Computed values

Within PBEsol, a substitutional N impurity at the O site (N_O) (site 2 of 3) in AlFeLi2O4 (space group Pmn21) (1-in-16 replacement) is found to have a net μ_spin per cell of 19 μ_B and a max. atomic spin moment ms of 3.888 μ_B.
Ni3Mo(10-10) (space group P63/mmc) (film thickness 13.0 Å) was studied in LDA, where its WF equals 4.9 eV.
Within PBEsol, a substitutional As impurity at the Ti site (As_Ti) in ilmenite-type TiMgO3 (1-in-8 replacement) is found to have a substitutional energy of 6.7 eV.
A substitutional Se impurity at the O site (Se_O) (site 2 of 2) in BeH2O2 (space group P212121) (1-in-16 replacement) was studied in MACE-MPA-0 (machine-learned potential), where its substitutional energy equals 4.9 eV.